Computed values

silicon in Fd-3m, No. 227, bismuth at a substitutional silicon site at the extrinsic stacking fault on the (111) plane, +1 charge state, referenced to the corresponding site in the bulk
functional: HSE06 on r2SCAN geometries (VASP)
remark: not checked against measurements
site energy (1.2 Å from the fault's middle, in cubic stacking): 0.007 eV
site energy (2.0 Å from the fault's middle, in hexagonal stacking): -0.065 eV

silicon carbide in F-43m, No. 216, Al_Si at the (111) intrinsic stacking fault, q = -1, with respect to the same defect in the bulk on the polar fault's low-energy side
functional: HSE06 on r2SCAN geometries (VASP)
remark: not checked against measurements; uncertain by about 0.01 eV from the potential step across the fault
site energy (0.3 Å from the fault's middle towards the cation face, in hexagonal stacking): 0.038 eV
site energy (2.2 Å from the fault's middle towards the anion face, in hexagonal stacking): -0.035 eV

germanium in Fd-3m, No. 227, potassium interstitial at an intrinsic-type stacking fault with (111) fault plane, +1 charge state, referenced to its preferred site in the bulk
functional: r2SCAN (VASP)
remark: not checked against measurements
site energy (1.6 Å from the fault's middle, beside 6 Ge): -1.280 eV
site energy (4.5 Å from the fault's middle, beside 10 Ge): -0.015 eV
site energy (5.3 Å from the fault's middle, beside 10 Ge): -0.011 eV
site energy (11.1 Å from the fault's middle, beside 10 Ge): 0.001 eV

gallium arsenide in F-43m, No. 216, arsenic at a substitutional gallium site at the extrinsic stacking fault on the (111) plane, 0 charge state, referenced to the corresponding site in the bulk
functional: HSE06 on r2SCAN geometries (VASP)
remark: not checked against measurements
site energy (1.2 Å from the fault's middle towards the anion face, in cubic stacking): -0.111 eV
site energy (2.0 Å from the fault's middle towards the cation face, in hexagonal stacking): -0.057 eV
site energy (5.3 Å from the fault's middle towards the cation face, in cubic stacking): -0.108 eV